## orthorhombic Ni$_{3}$Ir$_{5}$Ge$_{4}$ (Pmm2, orthorhombic)
GGA-PBEsol results
cell length a: 3.978 Å
unit-cell edge length b: 5.325 Å
lattice parameter c: 7.608 Å
mass density: 14.71 g/cc
average nearest-neighbor distance: 2.451 Å
shortest Ni nearest-neighbour distance: 2.322 Å

## tetragonal MgCs$_{2}$H$_{2}$F$_{2}$ (I4/mmm, tetragonal)
GGA-PBEsol results
cell length a: 4.208 Å
lattice parameter c: 14.62 Å
mass density: 4.234 g/cc
average nearest-neighbor distance: 2.290 Å
shortest Mg nearest-neighbour distance: 1.952 Å
longest center-to-vertex distance in the Mg coordination polyhedron: 2.104 Å

## orthorhombic AlRu$_{3}$ (Immm, orthorhombic)
GGA-PBEsol results
cell length a: 2.887 Å
unit-cell edge length b: 4.321 Å
lattice parameter c: 8.553 Å
mass density: 10.28 g/cc
average nearest-neighbor distance: 2.505 Å

## Ge2Bi2Te5 (Cm), -2% biaxial strain in the (100) plane
GGA-PBE results
cell length a: 13.72 Å
unit-cell edge length b: 6.090 Å
lattice parameter c: 9.563 Å
mass density: 6.768 g/cc
average nearest-neighbor distance: 2.872 Å
shortest Te nearest-neighbour distance: 2.755 Å
measured: unstrained Ge2Bi2Te5 (trigonal, P-3m1): density = 7.28 g/cm³ (87 K, calculated from lattice parameters)

## trigonal ordered TiSnS$_{3.5}$Se$_{0.5}$ (P3m1, trigonal), -1.2% uniaxial strain along [1-100]
PBE+D3(BJ) results
cell length a: 3.511 Å
lattice parameter c: 23.23 Å
mass density: 4.231 g/cc
average nearest-neighbor distance: 2.494 Å
shortest Ti nearest-neighbour distance: 2.411 Å
longest center-to-vertex distance in the Ti coordination polyhedron: 2.593 Å

## tetragonal HgPbCs$_{2}$Br$_{6}$ (P4/mmm, tetragonal), at 1.5 GPa
GGA-PBE results
cell length a: 5.764 Å
lattice parameter c: 11.30 Å
mass density: 5.100 g/cc
average nearest-neighbor distance: 3.037 Å

## AgAlSeTe (Cc), -2.4% biaxial strain in the (001) plane
GGA-PBE results
cell length a: 8.583 Å
unit-cell edge length b: 8.589 Å
lattice parameter c: 7.298 Å
mass density: 5.106 g/cc
average nearest-neighbor distance: 2.540 Å
shortest Ag nearest-neighbour distance: 2.663 Å

## CdZnSSe (Pmm2)
GGA-PBE results
cell length a: 4.075 Å
unit-cell edge length b: 4.123 Å
lattice parameter c: 5.885 Å
mass density: 4.850 g/cc
average nearest-neighbor distance: 2.463 Å
shortest S nearest-neighbour distance: 2.399 Å